Simulation summary

compound  space group  system  functional  remark  result
one Ca atom on a free-standing 1H-MoTe2 sheet with an O impurity on one Te site of the upper surface  -  at the transition state for passing through  r²SCAN+rVV10  -  z coordinate relative to the sheet's mid-plane -1.20 Å; Bader effective charge of Ca, positive for electron loss 1.29 e; Hirshfeld spin population of Ca, N↑ − N↓ 0.07 μB; M_tot 0.0 μB; nearest-neighbour Ca–Te distance 2.69 Å; nearest-neighbour Ca–Mo distance 2.88 Å
indium gallium oxide (amorphous, 3 In per 1 Ga)  -  O atom (bonded to 3 In and 1 Ga at 2.08 to 2.29 Å), defect-free, quenched sample 5  LAK on r²SCAN geometries  such values missed their lab check; a learned potential made the glass  electric quadrupole coupling constant C_Q of the O-17 nucleus -2.91 MHz
monoclinic (P21/c) HfO2 where Gd occupies 12.5% of the cation sites and F occupies 6.25% of the anion sites  -  stress-free, one quasi-random Hf28Gd4O60F4 cell  DFT-PBEsol  not checked against measurements  average ion-clamped dielectric constant ε∞ 4.74
amorphous In-Ga-Zn-O (In:Ga:Zn = 5:1:6)  -  O atom (bonded to 1 Ga and 3 Zn at 1.82 to 2.09 Å), defect-free, quenched sample 7  LAK on r²SCAN geometries  such values missed their lab check; a learned potential made the glass  electric quadrupole coupling constant C_Q of the O-17 nucleus -3.45 MHz
the reaction WBr5(g) + 5/2 chd(g) → W(s) + 5/2 C6H6(g) + 5 HBr(g)  -  chd: 1,3-cyclohexadiene  r²SCAN+rVV10//rev-vdW-DF2  this method missed its lab check, putting depositions too far uphill  ΔE_rxn (electronic) 0.67 eV; Gibbs free energy of reaction at 200 °C and 1 bar partial pressure of each gas -2.28 eV; Gibbs free energy of reaction at 300 °C and 1 bar partial pressure of each gas -2.78 eV; Gibbs free energy of reaction at 400 °C and 1 bar partial pressure of each gas -3.28 eV
vacant O site near the interface of orthorhombic-phase HfO2(100) on amorphous Al2O3  -  0.7 Å into the amorphous Al2O3 from interface 1, total charge +1, reaction: H in the O vacancy → the vacancy + H on a nearby anion  DFT-HSE06  one path at one site in one model; an end point may not be fully relaxed; not checked against measurements  Ea (forward) 3.53 eV
bond scission of adsorbed OOH that gives OH* and O* on platinum (111)  -  -  harmonic transition-state theory on optB88-vdW//rev-vdW-DF2  the same calculation in rev-vdW-DF2 missed its lab check on barriers; no saddle was found on the path  log10 of the forward rate coefficient in s⁻¹ at 200 °C 12.9; log10 of the forward rate coefficient in s⁻¹ at 300 °C 13.0; log10 of the forward rate coefficient in s⁻¹ at 400 °C 13.1; log10 of the reverse rate constant in s⁻¹ at 300 °C, per site at unit coverages -2.1
clean copper (111) surface  -  reaction Co(C5H5)(CO)* → Co(C5H5)* + CO* (further dissociation; following CoCp(CO)2 → Co(C5H5)(CO)* + CO*; the grafted Co is bonded to three Cu of the surface), 0.88 nm² cell  rev-vdW-DF2//r²SCAN+rVV10  not checked against measurements  reaction energy ΔE 0.98 eV; ΔE to the best-site product found 0.78 eV
diamond cubic Si  Fd-3m  Au on Si's site next to Te on Si's site, charge 0, spin 1/2, about Cs symmetry, nucleus: Si with 4 Si at 2.34 to 2.36 Å, 5.77 Å from the atom with the most spin, mean of 2 alike  DFT-HSE06  -  N↑ − N↓ in the atom's Voronoi cell 0.015 electrons; s contribution to the site's PAW-sphere spin magnetisation 0.001 electrons; p-projected spin magnetization within the atom's PAW sphere 0.006 electrons
Re_1 on Rh(111)  -  -  DFT-PBEsol  the same calculation in r2SCAN+rVV10 missed its lab check on barriers  hopping barrier along the easiest diffusion direction 0.481 eV
α-quartz SiO2(0001), geminal silanol density 9.7 nm⁻², loaded with 2.8 nm⁻² HF  -  one impact of a neutral 25 eV Ar atom, incident along the normal, aimed at a point 0.1 Å from the highest Si atom, on a line that passes 1.57 Å from H 1.6 Å above the top and 1.78 Å from O 1.6 Å above the top, slab at 0 K, at the moment of the greatest force on the projectile  r²SCAN molecular dynamics  one trajectory, not a mean  F_projectile 18.5 eV/Å; instantaneous distance of the projectile from the nearest oxygen atom 1.81 Å; depth of the projectile relative to the highest host atom (positive below, negative above) -0.87 Å
β-Si3N4(0001) with 6.0 NH2 and 6.0 NH per nm²  -  band of the N-H stretch of weakly hydrogen-bonded NH2 bonded to Si (one mode per cell) at the reacting site before the step N-HfCl2(NH2)* + NH3 → N-HfCl(NH2)2* + HCl (earlier: HfCl4 binds at N-H and loses Cl as HCl, then NH3 replaces the grafted group's Cl with NH2, releasing HCl), 1.5 nm² cell  DFT-PBEsol  not checked against measurements  IR intensity per cell with the field normal to the surface 27 km/mol